insertion channel of the gas-phase GeH2 + NbF5 reaction leading to Nb(GeH2F)F4
functional: ωB97X-D3(BJ)
remark: the bond is only partly broken in the product
Hirshfeld atomic charge q(Nb) in the product: 0.95 e
Hirshfeld atomic charge q(Ge) in the product: 0.27 e